the bands' velocities (r²SCAN, with PBEsol's spin-orbit correction) gives HgMg3Li [Cmcm] an ωp (r2SCAN + SOC correction, if any) of 5.33 eV.

the bands' velocities (r²SCAN, with PBEsol's spin-orbit correction) predicts that rock-salt lanthanum monotelluride [Fm-3m] has an ωp (r2SCAN + SOC correction, if any) of 4.93 eV.

the bands' velocities (r²SCAN, with PBEsol's spin-orbit correction) gives Mo3Ta [Fm-3m] an ωp (r2SCAN + SOC correction, if any) of 7.10 eV.

the bands' velocities (r²SCAN, with PBEsol's spin-orbit correction) gives HfY4N5 [I4] an ωp (r2SCAN + SOC correction, if any) of 4.03 eV.

the bands' velocities (r²SCAN, with PBEsol's spin-orbit correction) predicts that Re2NbTi [Fm-3m] has an ωp (r2SCAN + SOC correction, if any) of 6.18 eV.

the bands' velocities (r²SCAN, with PBEsol's spin-orbit correction) gives Y3Zr2Sb3 [P63/mcm] an ωp (r2SCAN + SOC correction, if any) of 3.01 eV.

the bands' velocities (r²SCAN, with PBEsol's spin-orbit correction) gives In3Nb12Ta [Pmmm] an ωp (r2SCAN + SOC correction, if any) of 2.73 eV.

the bands' velocities (r²SCAN, with PBEsol's spin-orbit correction) predicts that AlHgSr [Imm2] has an ωp (r2SCAN + SOC correction, if any) of 3.41 eV.

the bands' velocities (r²SCAN, with PBEsol's spin-orbit correction) gives TlZr3O [Cmcm] an ωp (r2SCAN + SOC correction, if any) of 2.96 eV.

the bands' velocities (r²SCAN, with PBEsol's spin-orbit correction) predicts that PtMgCa [Pnma] has an ωp (r2SCAN + SOC correction, if any) of 3.94 eV.

the bands' velocities (r²SCAN, with PBEsol's spin-orbit correction) gives Bi3In3Zr10 [P-62m] an ωp (r2SCAN + SOC correction, if any) of 2.24 eV.

the bands' velocities (r²SCAN, with PBEsol's spin-orbit correction) predicts that SnNb4C2 [Cmcm] has an ωp (r2SCAN + SOC correction, if any) of 2.97 eV.